Computed values

DFT (PBEsol) gives adsorbed atomic B on the (111) surface of Cu (space group Fm-3m) (unreconstructed, with the B step (close-packed, with a triangular microfacet), on the vicinal (332) surface with terraces 11.7 Å wide, one B per 7.6 Å of step, with B in the terrace's middle, bonded to 4 Cu of the terrace) a height relative to the unrelaxed terrace of 1.02 Å and a shortest boron-copper distance of 1.86 Å. DFT (PBEsol) gives the solute Pd on the (110) surface of molybdenum (space group Im-3m, #229) (Pd adsorbed on the terrace of unreconstructed stepped (5 4 -1), with 11.5 Å terraces and step edges parallel to [1-11], one adatom every 8.1 Å along the step direction) a height relative to the unrelaxed terrace of 1.84 Å and a shortest palladium-molybdenum distance of 2.53 Å. DFT (PBEsol) predicts that the solute Mo on the (111) surface of rhodium metal (space group Fm-3m, #225) (unreconstructed (332) vicinal face, close-packed B ledges with triangular microfacets, 12.3 Å terraces, Mo(ad) in an hcp hollow on the terrace, one per 8.0 Å of ledge) has a height relative to the unrelaxed terrace of 1.59 Å and a shortest molybdenum-rhodium distance of 2.29 Å.